amorphous SiO2 with 4.1 OH per nm², reaction O-H* + HfCp(NMe2)3 → O-Hf(C5H5)(NMe2)2* + HNMe2 (HfCp(NMe2)3 = (cyclopentadienyl)tris(dimethylamido)hafnium) at a full inhibitor layer of methanesulfonic acid (bound by MeSO3H + OH* → CH3SO3* + H2O; 3.4 per nm²), less one molecule per cell,, 1.45 nm² cell, gas at 10 Pa by transition-state theory on ωB97M-V//r2SCAN+rVV10 (remark: not checked against measurements; a spectator ligand has slipped on or left its metal; an unconfirmed saddle; one patch of a glass that a learned potential made; the slab has a lower form; with estimated vibrations) => log10 of the net rate per site in s⁻¹, ignoring competing reactions (150 °C) -1.5, log10 of the net rate per site in s⁻¹, ignoring competing reactions (250 °C) -2.4, log10 of the net rate per site in s⁻¹, ignoring competing reactions (350 °C) -3.0
CH₂NCH₂* → CH₂NCH* + H* on the Si-terminated tetragonal WSi₂(112) surface by r2SCAN+rVV10//rev-vdW-DF2 (remark: the same calculation in rev-vdW-DF2 missed its lab check) => activation barrier from the adsorbed reactant 1.20 eV
monoclinic HfO₂, nearest-neighbor Nᵢ–Nᵢ pair, q = 0, point group C1 by PBEsol at r2SCAN's lattice => bond length N-N (at the defect) 1.150 Å
polar Pca2₁ ZrO₂ containing Y on 6.25% of cation sites together with compensating O-site vacancies on 1.56% of O sites, (001) film, in-plane biaxial strain -2%, a single quasi-random Zr₃₀Y₂O₆₃ configuration by DFT (r2SCAN) (remark: not checked against measurements) => calculated band gap (counting any defect levels) 3.82 eV
solution-phase equilibrium C₂O₄²⁻ + [Ru(H₂O)₆]²⁺ ⇌ [Ru(C₂O₄)(H₂O)₄]⁰ + 2 H₂O (solvent: water), ligand, in any protonation state: oxalate by PBE0-D3(BJ)/SMD//B3LYP-D4 with no outer waters (remark: the same calculation in ωB97M-V/SMD missed its lab check; the method's mean absolute error on like measurements is 8.8 log units) => log10 of the binding constant at 25 °C 16.0
Si-Si scission by OH⁻(aq) (Si model cluster: Si(SiH₃)₃-SiH₃), 3 extra explicit H2O, [etchant] = 1 M, associative alternative to the lowest pathway found by LC-ωPBE-D3(BJ)/SMD//B3LYP-D4 (remark: this method missed its lab check) => Gibbs energy barrier at 25 °C (largest rise from the reactants or any minimum reached first) 90.6 kJ/mol
hexagonal In1 N1 in #186, 90° basal-plane Shockley partial, b = 1/3⟨1-100⟩, ξ ∥ ⟨11-20⟩, gliding on (0001), best core geometry from the search, dipole configuration under periodic boundary conditions, core spacing 12 Å by DFT (r2SCAN) (remark: not checked against measurements; the cell has little or no gap, so it may not be converged) => smallest bond angle (at the In core) 69 degrees, largest bond angle (at the In core) 147 degrees
the (201) twin boundary in C54 TiSi2, with a the shortest axis and c the longest by DFT-PBEsol (remark: not checked against measurements) => grain boundary energy 1.417 J/m²